Simulation summary

reaction RuCp2* → Ru(Cp)* + (Cp)* on Ru(10-15) by rev-vdW-DF2 (remark: DFT didn't follow the whole path) → Ru-C bond length in the transition state (breaking bond) 2.78 Å, ν_imag of the transition state (magnitude, slab frozen) 57 cm⁻¹, net atomic Bader charges summed over the adsorbate in the transition state -0.82 e, ZPE difference between transition state and initial state -0.01 eV